Simulation summary

HSE06+SOC predicts that holes in the valence band of lanthanum niobium oxide (La₃NbO₇) in Pnma, #62 has a Seebeck coefficient at 900 K (doping 1e+18 per cm³) of 758 μV/K, a Seebeck coefficient at 900 K (doping 1e+19 per cm³) of 560 μV/K, a Seebeck coefficient at 900 K (doping 1e+20 per cm³) of 362 μV/K and a Seebeck coefficient at 900 K (doping 1e+21 per cm³) of 167 μV/K.
r2SCAN+SOC gives holes in the valence band of copper gold selenide (CuAuSe₄) in P2₁/m, #11 (remark: The undoped crystal's own electrons and holes change the coefficient by 10 μV/K or more up to 10¹⁹ per cm³ at 300 K, up to 10²⁰ at 600 K and up to 10²⁰ at 900 K, and the second set's often at heavier doping and lower temperature too. Those values, of which some even have their sign reversed, hang on the gap, and on giving electrons and holes the same relaxation time. r2SCAN usually makes a gap too narrow. HSE06 gives these bands a gap of 0.52 eV) a Seebeck coefficient at 900 K (doping 1e+18 per cm³) of -39 μV/K, a Seebeck coefficient at 900 K (doping 1e+19 per cm³) of -13 μV/K, a Seebeck coefficient at 900 K (doping 1e+20 per cm³) of 150 μV/K and a Seebeck coefficient at 900 K (doping 1e+21 per cm³) of 101 μV/K.
r2SCAN+SOC gives electrons in Nb2P4O15 in P21 (remark: The electrons are so heavy that they may hop rather than move in bands, which the calculation assumes) a Seebeck coefficient at 900 K (doping 1e+18 per cm³) of -736 μV/K, a Seebeck coefficient at 900 K (doping 1e+19 per cm³) of -537 μV/K, a Seebeck coefficient at 900 K (doping 1e+20 per cm³) of -338 μV/K and a Seebeck coefficient at 900 K (doping 1e+21 per cm³) of -133 μV/K.
HSE06+SOC gives electrons as charge carriers in copper zinc gallium telluride (CuZn₂GaTe₄) in I4̄2m, #121 a Seebeck coefficient at 900 K (doping 1e+18 per cm³) of -586 μV/K, a Seebeck coefficient at 900 K (doping 1e+19 per cm³) of -390 μV/K, a Seebeck coefficient at 900 K (doping 1e+20 per cm³) of -211 μV/K and a Seebeck coefficient at 900 K (doping 1e+21 per cm³) of -89 μV/K.
HSE06+SOC gives electrons in ScSb3S6 in P21/m a Seebeck coefficient at 900 K (doping 1e+18 per cm³) of -608 μV/K, a Seebeck coefficient at 900 K (doping 1e+19 per cm³) of -411 μV/K, a Seebeck coefficient at 900 K (doping 1e+20 per cm³) of -216 μV/K and a Seebeck coefficient at 900 K (doping 1e+21 per cm³) of -67 μV/K.
HSE06+SOC gives electrons as charge carriers in ordered CuIn₀.₅Al₀.₅S₂ in I4̄, #82 a Seebeck coefficient at 900 K (doping 1e+18 per cm³) of -448 μV/K, a Seebeck coefficient at 900 K (doping 1e+19 per cm³) of -256 μV/K and a Seebeck coefficient at 900 K (doping 1e+20 per cm³) of -100 μV/K.
r2SCAN+SOC predicts that holes in the valence band of ordered In₀.₅Ga₀.₅F₃ in R3̄, #148 (remark: The holes are so heavy that they may hop rather than move in bands, which the calculation assumes) has a Seebeck coefficient at 900 K (doping 1e+18 per cm³) of 934 μV/K, a Seebeck coefficient at 900 K (doping 1e+19 per cm³) of 736 μV/K, a Seebeck coefficient at 900 K (doping 1e+20 per cm³) of 538 μV/K and a Seebeck coefficient at 900 K (doping 1e+21 per cm³) of 340 μV/K.
r2SCAN+SOC predicts that electrons as charge carriers in KSb₄F₁₃ in I4/m, #87 has a Seebeck coefficient at 900 K (doping 1e+18 per cm³) of -745 μV/K, a Seebeck coefficient at 900 K (doping 1e+19 per cm³) of -547 μV/K, a Seebeck coefficient at 900 K (doping 1e+20 per cm³) of -349 μV/K and a Seebeck coefficient at 900 K (doping 1e+21 per cm³) of -154 μV/K.
r2SCAN+SOC gives electrons as charge carriers in ordered GaSb₀.₇₅As₀.₂₅ in P4̄3m, #215 (remark: The undoped crystal's own electrons and holes change the coefficient by 10 μV/K or more up to 10¹⁹ per cm³ at 300 K, up to 10¹⁹ at 600 K and up to 10¹⁹ at 900 K, and the second set's often at heavier doping and lower temperature too. Those values hang on the overlap, and on giving electrons and holes the same relaxation time. r2SCAN can close a real gap. HSE06 gives these bands a gap of 0.27 eV) a Seebeck coefficient at 900 K (doping 1e+18 per cm³) of -12 μV/K, a Seebeck coefficient at 900 K (doping 1e+19 per cm³) of -44 μV/K and a Seebeck coefficient at 900 K (doping 1e+20 per cm³) of -91 μV/K.
r2SCAN+SOC predicts that holes in the valence band of Cu₂ZnSnSe₃S in Cm, #8 (remark: The undoped crystal's own electrons and holes change the coefficient by 10 μV/K or more up to 10¹⁹ per cm³ at 300 K, up to 10²⁰ at 600 K and up to 10²⁰ at 900 K, and the second set's often at heavier doping and lower temperature too. Those values, of which some even have their sign reversed, hang on the gap, and on giving electrons and holes the same relaxation time. r2SCAN usually makes a gap too narrow. HSE06 gives these bands a gap of 0.68 eV) has a Seebeck coefficient at 900 K (doping 1e+18 per cm³) of -57 μV/K, a Seebeck coefficient at 900 K (doping 1e+19 per cm³) of -19 μV/K, a Seebeck coefficient at 900 K (doping 1e+20 per cm³) of 217 μV/K and a Seebeck coefficient at 900 K (doping 1e+21 per cm³) of 157 μV/K.
HSE06+SOC predicts that electrons as charge carriers in lanthanum tin oxide (La₃SnO₆) in R3̄, #148 has a Seebeck coefficient at 900 K (doping 1e+18 per cm³) of -738 μV/K, a Seebeck coefficient at 900 K (doping 1e+19 per cm³) of -539 μV/K, a Seebeck coefficient at 900 K (doping 1e+20 per cm³) of -340 μV/K and a Seebeck coefficient at 900 K (doping 1e+21 per cm³) of -130 μV/K.
r2SCAN+SOC gives electrons as charge carriers in Cd(OH)Cl in P6₃mc, #186 a Seebeck coefficient at 900 K (doping 1e+18 per cm³) of -493 μV/K, a Seebeck coefficient at 900 K (doping 1e+19 per cm³) of -298 μV/K and a Seebeck coefficient at 900 K (doping 1e+20 per cm³) of -124 μV/K.